Calculated properties

When the etch step (*NH)3SiF + HF(g) + HF(g) → (*NH)2SiF2 + *NH2 + HF(g) (HF breaking the Si-N back bond, with a second HF as the proton's relay; NH in place of three of the site's O neighbours) on α-cristobalite SiO2(101) with 4.9 single silanols per nm² (1.63 nm² cell) is calculated with rev-vdW-DF2//r2SCAN+rVV10 (remark: not checked against measurements; a better way to the gas may need less), the reaction energy of the product desorption step is 0.51 eV.

When the etch step (*N)2(*NH)Si(CH3) + HF(g) + H2O(g) → (*N)2SiF(CH3)···*NH2 + H2O(g) (HF adding across the Si-N back bond (to *NH), with H2O as the proton's relay) on (0001) face of beta-Si3N4 carrying 6.0 NH2 and 6.0 NH groups per square nanometer (1.50 nm² cell) is calculated with HSE06-D3(BJ)//r2SCAN+rVV10 with a ωB97M-V cluster correction (remark: not checked against measurements; a better way to the gas may need less), the energy required to desorb the volatile reaction product is 0.68 eV.